Within PET-MAD-S 1.6 (machine-learned potential), Sr substituting for K (9-fold site) in K2HZnSbS4 in P-1 (1 in 8) is found to have a substitution energy of -1.32 eV.
Within r²SCAN, a substitutional manganese impurity at the titanium site (Mn_{Ti}) (site 2 of 2) in trigonal Al3AgTi2 in P3m1 (1 out of 8) is found to have a substitution energy of 0.08 eV.
Within HSE06, a substitutional bismuth impurity at the arsenic site (Bi_{As}) in cubic Cu3AsS4 in P-43m (1 out of 4) (remark: doubtful: it includes the strain energy of another functional's geometry) is found to have a substitution energy of 0.31 eV.
Within PBEsol, a substitutional cobalt impurity at the palladium site (Co_{Pd}) in trigonal Ga2Pd2LaBa in P-3m1 (1 out of 8) is found to have a substitution energy of 1.35 eV.
Within LDA, a substitutional mercury impurity at the indium site (Hg_{In}) (site 1 of 4) in rhombohedral Al3In4PAs6 in R3m (1 out of 12) (remark: doubtful: it includes the strain energy of another functional's geometry) is found to have a substitution energy of 1.11 eV.
A substitutional iodine impurity at the selenium site (I_{Se}) (next to 2 Bi and 1 Sb) in triclinic BiSbSe2Te in P-1 (1 out of 12) was studied in rVV10, where its substitution energy equals -0.08 eV.
A substitutional antimony impurity at the mercury site (Sb_{Hg}) (site 1 of 2) in monoclinic InHg2AgS4 in Cm (1 out of 8) was studied in PET-OMat-S (machine-learned potential), where its substitution energy equals 0.43 eV.
Ag substituting for Co in C15 NbCo2 in Fd-3m (1 in 16) was studied in HSE06, where its substitution energy equals 1.18 eV.
A substitutional tin impurity at the germanium site (Sn_{Ge}) in hexagonal CuGdGe in P63/mmc (1 out of 8) was studied in PBEsol, where its substitution energy equals 0.52 eV.
A substitutional copper impurity at the nickel site (Cu_{Ni}) (next to 8 Ni and 5 Si) in orthorhombic Ni3IrSi2 in Pmc21 (1 out of 12) was studied in r2SCAN+rVV10 (remark: doubtful: it includes the strain energy of another functional's geometry), where its substitution energy equals 0.61 eV.
Within MACE-MPA-0 (machine-learned potential), a substitutional manganese impurity at the titanium site (Mn_{Ti}) in orthorhombic Al2Ti in Cmmm (1 out of 12) is found to have a substitution energy of 1.01 eV.
Within WC, a substitutional nickel impurity at the silicon site (Ni_{Si}) (site 2 of 2) in 4H-silicon carbide (1 out of 16) (remark: doubtful: it includes the strain energy of another functional's geometry) is found to have a substitution energy of 4.09 eV.
A substitutional phosphorus impurity at the arsenic site (P_{As}) in tetragonal GaNi7As2 in I4/mmm (1 out of 10) was studied in rev-vdW-DF2 (remark: doubtful: it includes the strain energy of another functional's geometry), where its substitution energy equals -0.95 eV.
A substitutional tungsten impurity at the titanium site (W_{Ti}) (site 2 of 2) in orthorhombic Ti3NTe in Cmcm (1 out of 18) was studied in optB88-vdW (remark: doubtful: it includes the strain energy of another functional's geometry), where its substitution energy equals 2.20 eV.
A substitutional scandium impurity at the hafnium site (Sc_{Hf}) in tetragonal dihafnium silicide in I4/mcm (1 out of 16) was studied in MS1 (remark: doubtful: it includes the strain energy of another functional's geometry), where its substitution energy equals 0.42 eV.
Ga substituting for Si (site 6 of 9) in Si in P21/m (1 in 36) was studied in MACE-MPA-0 (machine-learned potential), where its substitution energy equals 0.25 eV.